Simulation summary

Calculations on rock-salt VC (space group Fm-3m) with DFT (LDA) yield a DOS within ~0.4 eV of EF of 0.543 states/eV per atom. With DFT-PBEsol, we obtain for a (10-10)-oriented Mg5In surface (space group P-62m, #189) (19.2 Å thick film) a DOS within ~0.2 eV of EF of 0.429 states/eV per atom. Calculations on corundum-type rhodium sesquioxide with DFT-PBE yield a cell length a of 5.184 Å and a unit-cell edge length c of 14.04 Å. As measured, it has a = 5.108, c = 13.87 Å (corundum, low-temperature modification). Calculations on a (11-20)-oriented Hg2ZnS2Se surface (space group P3m1, #156) (4.2 Å thick film) with DFT-PBE yield a surface energy of 0.10 J/m2.